Simulation summary

Compound  Space group  System  Method  Remark  Formation energy [eV]
trigonal ZrPdAs  P31m  neutral antisite palladium on the zirconium sublattice (Pd$_{Zr}$), 27-atom cell, from the pure elements  PET-OMat-S (machine-learned potential)  -  1.45
hexagonal Ti$_{3}$Cr$_{2}$Si$_{3}$  P6$_{3}$/mcm  neutral vacant silicon site (Va$_{Si}$), 32-atom cell, from the pure elements  r²SCAN+rVV10  -  3.66
Ba2AuInO4  P4/mmm  neutral In-on-Au antisite, 32-atom cell, from the pure elements  HSE06  doubtful: it includes the strain energy of another functional's geometry  1.04
rhombohedral Ag$_{4}$Al$_{3}$  R3  neutral vacant silver site (Va$_{Ag}$) (site 2 of 2), 28-atom cell, Ag-rich  r²SCAN  -  0.57
TaRu5Al4  P-1  neutral Ru vacancy (next to 6 Al, 6 Ru and 2 Ta), 30-atom cell, from the pure elements  r²SCAN  -  2.19
CdHg2ZnTe4  P-4m2  neutral Hg-on-Zn antisite, 32-atom cell, from the pure elements  PET-OMAD-S+D3(BJ) (machine-learned potential)  -  0.50
Cs2SeF2Cl4  I4/mmm  neutral Se vacancy, 36-atom cell, from the pure elements  MACE-MPA-0 (machine-learned potential)  -  6.27
TiCuAl  Amm2  neutral Cu-on-Ti antisite (next to 5 Al, 7 Cu and 4 Ti), 36-atom cell, from the pure elements  PBEsol  -  0.77
tetragonal In$_{2}$GaN$_{3}$  P$\bar{4}$m2  neutral vacant nitrogen site (Va$_{N}$) (site 1 of 3), 48-atom cell, from the pure elements  HSE06  doubtful: it includes the strain energy of another functional's geometry  2.24
trigonal Nb$_{2}$W$_{2}$S$_{7}$Te  P3m1  neutral antisite tellurium on the sulfur sublattice (Te$_{S}$) (site 1 of 7), 36-atom cell, from the pure elements  HSE06+D3(BJ)  doubtful: it includes the strain energy of another functional's geometry  1.16
monoclinic CsRb$_{4}$F$_{5}$  C2/m  neutral vacant fluorine site (Va$_{F}$) (next to 1 Cs and 5 Rb), 30-atom cell, from the pure elements  SevenNet-l3i5+D3(BJ) (machine-learned potential)  -  4.57
trigonal SnSi$_{7}$Ge$_{8}$  P3m1  neutral interstitial oxygen atom (O$_{i}$), 32-atom cell, from the pure elements  PBEsol  -  -2.19
cubic IrPt$_{7}$  Fm$\bar{3}$m  neutral vacant platinum site (Va$_{Pt}$) (next to 12 Pt), 32-atom cell, Pt-rich  PET-OMAD-S (machine-learned potential)  -  0.71
monoclinic KTlTe$_{5}$  Cm  neutral tellurium self-interstitial (Te$_{i}$), 28-atom cell, from the pure elements  r²SCAN  doubtful: it includes the strain energy of another functional's geometry  1.60
monoclinic Sr$_{3}$CaAl$_{8}$  Cm  neutral vacant strontium site (Va$_{Sr}$) (next to 12 Al, 3 Ca and 1 Sr), 36-atom cell, from the pure elements  PET-OMAD-S (machine-learned potential)  -  1.97
Nb3Te2  I4/mmm  neutral Nb vacancy (9-fold site), 25-atom cell, Te-rich  PET-OMAD-S (machine-learned potential)  doubtful: it includes the strain energy of another functional's geometry  1.48
monoclinic La$_{2}$Pt$_{8}$P  Cm  neutral vacant platinum site (Va$_{Pt}$) (site 5 of 5), 33-atom cell, from the pure elements  SCAN+rVV10  doubtful: it includes the strain energy of another functional's geometry  2.39
monoclinic AgBO$_{2}$  C2/m  neutral silver self-interstitial (Ag$_{i}$), 32-atom cell, from the pure elements  MACE-MPA-0+D3(BJ) (machine-learned potential)  -  1.60
tetragonal Rb$_{2}$PtH$_{4}$  P4$_{2}$/mnm  neutral vacant platinum site (Va$_{Pt}$), 56-atom cell, from the pure elements  LDA  doubtful: it includes the strain energy of another functional's geometry  2.95
orthorhombic Zn$_{3}$Ga$_{2}$Si$_{3}$N$_{8}$  Cmm2  neutral vacant nitrogen site (Va$_{N}$) (next to 1 Ga and 3 Si), 32-atom cell, from the pure elements  MACE-MPA-0+D3(BJ) (machine-learned potential)  -  4.24
orthorhombic ZnGaSnSb$_{3}$  Imm2  neutral antisite tin on the gallium sublattice (Sn$_{Ga}$), 30-atom cell, from the pure elements  MS-B86bl  doubtful: it includes the strain energy of another functional's geometry  0.64
ZrTi2Sn2S10  P3m1  neutral Li interstitial, 45-atom cell, from the pure elements  r²SCAN+D3(BJ)  -  -1.96
trigonal CsRbTeF$_{6}$  P3  neutral interstitial lithium atom (Li$_{i}$), 27-atom cell, from the pure elements  HSE06  -  -0.95
In5N2P2Sb  I-4m2  neutral N vacancy, 30-atom cell, from the pure elements  PBEsol  -  -0.16
MgZnSe2  Cm  neutral Se vacancy (site 2 of 8), 32-atom cell, from the pure elements  PET-OMat-S (machine-learned potential)  -  3.60
V4PdS8  I-4m2  neutral S vacancy (3-fold site), 26-atom cell, from the pure elements  BEEF-vdW  doubtful: it includes the strain energy of another functional's geometry  1.48
tetragonal Zr$_{2}$PdZn$_{2}$  P4/mbm  neutral interstitial hydrogen atom (H$_{i}$), 30-atom cell, from the pure elements  r²SCAN  -  -0.58
monoclinic LaZnHfAs$_{3}$  P2$_{1}$/m  neutral vacant lanthanum site (Va$_{La}$), 24-atom cell, from the pure elements  HSE06  doubtful: it includes the strain energy of another functional's geometry  6.03
monoclinic Si$_{4}$C  C2  neutral vacant silicon site (Va$_{Si}$) (site 2 of 5), 40-atom cell, Si-rich  LDA  doubtful: it includes the strain energy of another functional's geometry  3.17
cubic Ra$_{2}$MgMoO$_{6}$  Fm$\bar{3}$m  neutral vacant oxygen site (Va$_{O}$), 30-atom cell, from the pure elements  r²SCAN  -  5.50
rhombohedral Mg$_{3}$TiRh$_{4}$  R$\bar{3}$m  neutral antisite rhodium on the titanium sublattice (Rh$_{Ti}$), 32-atom cell, from the pure elements  TM  doubtful: it includes the strain energy of another functional's geometry  2.99
Ba3Cu2Si4  C2/m  neutral Si vacancy (next to 2 Cu and 1 Si), 27-atom cell, from the pure elements  SevenNet-0 (machine-learned potential)  -  1.38